{"formula": "Ca2Pd4Ga3Si", "sg": "No. 115", "xc": "SCAN", "remark": "doubtful: it includes the strain energy of another functional's geometry", "formation enthalpy [eV per atom]": -0.80}
{"formula": "Sn5Se5S", "sg": "No. 12", "xc": "HSE06 hybrid DFT", "remark": "doubtful: it includes the strain energy of another functional's geometry", "formation enthalpy [eV per atom]": -0.34}
{"formula": "PbGeO4", "sg": "No. 30", "xc": "SCAN", "remark": "doubtful: it includes the strain energy of another functional's geometry", "formation enthalpy [eV per atom]": -1.33}
{"formula": "V2AgGa", "sg": "No. 11", "xc": "DFT-LDA", "remark": "doubtful: it includes the strain energy of another functional's geometry", "formation enthalpy [eV per atom]": -0.02}